We ran PET-OMat, by classical dynamics on orthorhombic Cr₃B₄ (space group Immm) (element: B, temperature: 1200, vacancies: 2) and found that its Arrhenius barrier E_act for B diffusion at a vacancy fraction of 2% on B sites, by MD with a universal ML force field is 0.95 eV.